| Crystal | Case | Method | Remark | Result |
|---|---|---|---|---|
| clean Si(001)-(2×1) surface | reaction GeH3SiH3(g) → GeH2SiH3* + H* (dissociative adsorption) at neighbouring atoms of two dimers in one row (bare Si and bare Si), 2.36 nm² surface cell | r2SCAN+rVV10 | - | change in the cell's outward dipole (at the transition state, from the surface before the step) 0.42 e Å; Hirshfeld charge of the reacting Ge atom (at the transition state) 0.18 e; Hirshfeld charge of the reacting H atom (at the transition state) -0.07 e; change in the cell's outward dipole (with the products adsorbed, from the surface before the step) 0.46 e Å |
| (10$\bar{1}$0) α-quartz SiO$_2$ bearing 7.6 vicinal OH groups per nm² | etch step (*O)3Si(OH) + HF(g) + HF(g) → (*O)2SiF(OH) + *OH + HF(g) (HF breaking the Si-O back bond, with a second HF as the proton's relay), 1.31 nm² supercell | r2SCAN+rVV10 | - | change in the cell's outward dipole (after the step, with any gaseous product gone, from the surface before the step) 0.08 e Å |
| OH/H-terminated Si$_{0.5}$Ge$_{0.5}$(100) (OH on Si and H on Ge in each dimer, alternating sides of the row) | etch step (*Ge)2(*GeH)Si(OH) + HCl(g) → (*Ge)(*GeH)SiCl(OH) + *GeH (HCl breaking the Si-Ge back bond), at the silicon atom that originally has one 1.66 Å Si-O bond and 2.38, 2.39 and 2.46 Å Si-Ge bonds, losing the 2.39 Å bond, 1.22 nm² per cell | r2SCAN+rVV10 | one random arrangement of the alloy | change in the cell's outward dipole (after the step, with any gaseous product gone, from the surface before the step) -0.20 e Å |
| H/Ge(111) at a coverage of one H on every top-layer Ge atom | etch step (*Ge)GeH2F + HF(g) + H2O(g) → *GeH + GeH2F2(g) + H2O(g) (HF breaking the last Ge-Ge back bond, with H2O as the proton's relay), 1.25 nm² supercell | r2SCAN+rVV10 | - | change in the cell's outward dipole (after the step, with any gaseous product gone, from the surface before the step) 0.09 e Å |
| clean GaP(110) surface | etch step *PH2 + *PH → *P + PH3(g) (PH3 forming from PH2 and a neighbouring PH; once the site has reacted with 3 HCl), 1.25 nm² supercell | r2SCAN+rVV10 | - | change in the cell's outward dipole (at the transition state, from the surface before the step) -0.01 e Å |